First-principles data

| crystal | case | theory | remark | average ΔE of reaction per molecule [eV] | reaction energy for re-adsorption of the most weakly bound molecule [eV] |
|---|---|---|---|---|---|
| amorphous Al2O3 with 7.2 OH/nm² | full inhibitor layer of ethanol (bound by EtOH + OH* → C2H5O* + H2O), 1.11 nm² surface unit cell, packing density 5.4 molecules/nm² | HSE06-D3(BJ)//r2SCAN+rVV10 | r2SCAN+rVV10 missed its lab check on layers' densities and losses; one patch of a glass that a learned potential made; the slab has a lower form | -0.10 | 0.02 |